Simulation summary

crystal	system	method	remark	log10 of the surface mass-transport diffusivity δD in cm³/s at 100 °C (along [010], stoichiometric crystal)	log10 of the surface mass-transport diffusivity δD in cm³/s at 300 °C (along [010], stoichiometric crystal)	log10 of the surface mass-transport diffusivity δD in cm³/s at 400 °C (along [010], stoichiometric crystal)
single Si vacancy on MoSi$_2$(103) (C11b phase, Mo/Si termination)	bulk-truncated surface	RPBE + transition-state theory with r2SCAN vibrations	the same calculation in r2SCAN missed its lab check on pure metals' adatoms; this ideal face wouldn't be stable in equilibrium; may not be converged with the cell's size	-39.4	-29.2	-26.4